DFT results

methyl-terminated amorphous SiO2 with residual OH (2.8 Si-CH3 and 1.4 OH per nm²), a model of SiOCH, tricarbonyl(1,3-cyclohexadiene)ruthenium adsorbed on a full inhibitor layer of (dimethylamino)trimethylsilane (bound by SiMe3(NMe2) + H* → SiC3H9* + C2H7N; 0.7 per nm²), 1.45 nm² cell; transition-state theory on rev-vdW-DF2//r2SCAN+rVV10 (remark: not checked against measurements; one patch of a glass that a learned potential made; the slab may have a lower form; with estimated vibrations); log10 of the rate constant of molecular desorption in s⁻¹ (150 °C): 12.5
clean W(110) surface, tetrakis(dimethylamido)hafnium adsorbed on a full inhibitor layer of (diethylamino)trimethylsilane (bound by SiMe3(NEt2) → SiC7H18N* + ½ H2; 2.0 per nm²), 1.48 nm² cell; transition-state theory on rev-vdW-DF2//r2SCAN+rVV10 (remark: not checked against measurements; its electronic state is in doubt; with estimated vibrations); log10 of the rate constant of molecular desorption in s⁻¹ (150 °C): 12.0
clean Ru(0001) surface, tricarbonyl(trimethylenemethane)ruthenium adsorbed on a full inhibitor layer of acetic acid (bound by AcOH → C2H3O2* + ½ H2; 7.6 per nm²), less one molecule per cell,, 1.57 nm² cell; transition-state theory on optB88-vdW//r2SCAN+rVV10 (remark: not checked against measurements; the inhibitors move aside, over an unknown barrier; with estimated vibrations); log10 of the rate constant of molecular desorption in s⁻¹ (150 °C): 11.9; log10 of the rate constant of molecular desorption in s⁻¹ (250 °C): 13.0